Computed values

[r²SCAN] Mo₅Ti₄ [C2/m]: hyperbolic bandwidth = 0.00 eV, ⟨ε2^inter⟩ (800–2500 nm) = 54
[r²SCAN] Cs2RbRh3F12 [R-3m]: Rb quadrupolar coupling constant CQ (absolute value) = 13.0 MHz, maximum rubidium nuclear quadrupole resonance (NQR) frequency = 6.49 MHz, rhodium electric field gradient (Vzz) = -13.0 ×10²¹ V/m², quadrupole asymmetry parameter for rhodium = 0.01
[r²SCAN] Ir₂MgSr₂ [Immm]: shear modulus G = 26.1 GPa, modulus of elasticity = 69.4 GPa, Poisson's ratio = 0.33, mass per unit volume = 8.09 g cm⁻³, K = 67.4 GPa, A^U = 1.5
[r²SCAN] Zn₅Ag₄Nb [P4/mmm]: interband imaginary permittivity ε″ at 0.5 eV = 92, interband imaginary permittivity ε″ at 0.75 eV = 57, interband imaginary permittivity ε″ at 1 eV = 29, interband imaginary permittivity ε″ at 1.25 eV = 19, interband imaginary permittivity ε″ at 1.5 eV = 16, interband imaginary permittivity ε″ at 2 eV = 16
[r²SCAN] Pd₃NiGe₄ [Pm]: C11 = 207 GPa, C12 = 126 GPa, C13 = 102 GPa, C22 = 166 GPa, C23 = 118 GPa, C33 = 193 GPa
[r²SCAN] CaPtGe2 [Cmcm]: R(450 nm) = 43 %, R(550 nm) = 47 %, R(633 nm) = 49 %, R(650 nm) = 50 %
[r²SCAN] Zn₃Sr₄Si [Pmm2]: interband imaginary permittivity ε″ at 0.5 eV = 62, interband imaginary permittivity ε″ at 0.75 eV = 33, interband imaginary permittivity ε″ at 1 eV = 19, interband imaginary permittivity ε″ at 1.25 eV = 21, interband imaginary permittivity ε″ at 1.5 eV = 16, interband imaginary permittivity ε″ at 2 eV = 8.2
[r²SCAN] Rb₂TeOF₄ [Cmcm]: mean Bader effective charge QB of Rb = 0.91 e, mean Bader effective charge QB of Te = 2.53 e, mean Bader effective charge QB of O = -1.21 e, mean Bader effective charge QB of F = -0.79 e